First-principles data

At the r²SCAN level, ScNi2Cd [Fm-3m, #225] shows a ΔHf of -0.28 eV atom⁻¹. According to GGA-PBEsol, Mn4Pt2Pd2CoNi3 [I4mm, #107] has a ΔHf of 0.00 eV atom⁻¹. At the HSE level, Cd4Sb2Se [I4/mmm, #139] shows a ΔHf of 0.08 eV atom⁻¹. According to r²SCAN, Ta2Co2AlBi [I-42d, #122] has a ΔHf of -0.14 eV atom⁻¹. At the SCAN+rVV10 level, In2BiP [P-4m2, #115] shows a ΔHf of -0.10 eV atom⁻¹. At the SevenNet-0 (machine-learned potential) level, TiTaW4 [F-43m] shows a ΔHf of -0.13 eV atom⁻¹. At the LDA level, Cs2NaIrO6 [Fm-3m, #225] (remark: doubtful: it includes the strain energy of another functional's geometry) shows a ΔHf of -1.34 eV atom⁻¹. According to GGA-PBEsol, Fe3Co2 [I4/mmm, #139] has a ΔHf of 0.01 eV atom⁻¹. At the HSE level, Ti2Ni4SnGa [P4/mmm, #123] shows a ΔHf of -0.34 eV atom⁻¹. At the LDA level, Cu3In2 [P-3m1, #164] (remark: doubtful: it includes the strain energy of another functional's geometry) shows a ΔHf of 0.03 eV atom⁻¹. At the r²SCAN level, CaIn2 [R-3m] shows a ΔHf of -0.31 eV atom⁻¹. According to GGA-PBEsol, CuGa2AsS2 [I-4m2, #119] has a ΔHf of -0.48 eV atom⁻¹. According to r2SCAN+rVV10, InGaAl5P7 [R3m, #160] (remark: doubtful: it includes the strain energy of another functional's geometry) has a ΔHf of -0.63 eV atom⁻¹. According to r²SCAN, Ag4SnSiS6 [Cm, #8] has a ΔHf of -0.39 eV atom⁻¹. At the SCAN level, Cd2SnSSe2 [P-3m1, #164] (remark: doubtful: it includes the strain energy of another functional's geometry) shows a ΔHf of -0.53 eV atom⁻¹. According to GGA-PBEsol, Cd4SnS5 [I4/mmm, #139] has a ΔHf of -0.51 eV atom⁻¹. At the PET-MAD-S 1.6 (machine-learned potential) level, Al4NP2As [Pmm2, #25] shows a ΔHf of -0.74 eV atom⁻¹. According to rVV10, SbAlPAs [Pmm2, #25] (remark: doubtful: it includes the strain energy of another functional's geometry) has a ΔHf of -0.02 eV atom⁻¹. At the GGA-PBEsol level, CaLaAuGa [P-43m, #215] shows a ΔHf of -0.60 eV atom⁻¹. According to RPA@r2SCAN, Nb2MoAl [Fm-3m, #225] (remark: doubtful: it includes the strain energy of another functional's geometry) has a ΔHf of -0.10 eV atom⁻¹. According to GGA-PBEsol, Cu2Cr2O7 [C2/m] has a ΔHf of -1.44 eV atom⁻¹. At the HSE level, AuSi4Sb2 [C2/m, #12] shows a ΔHf of 0.31 eV atom⁻¹. According to SOGGA, TaW3S4Te4 [Pm, #6] (remark: doubtful: it includes the strain energy of another functional's geometry) has a ΔHf of -0.52 eV atom⁻¹. According to RPA@r2SCAN, Mn5Pd [Pmmm, #47] has a ΔHf of 0.12 eV atom⁻¹.